crystal, space group, case, functional, remark, total magnetic moment per cell [μ_B], maximum spin magnetic moment on a single atom [μ_B]
wolframite nickel tungstate, -, "Al dopant on a Ni site, sublattice concentration 1/4", r²SCAN+rVV10, not the ground state, 5, 1.565
Ba1 Cd1 O1 Se1, #186, "In dopant on a Cd site, sublattice concentration 1/8", vdW-DF2, doubtful, 0.000, 0.000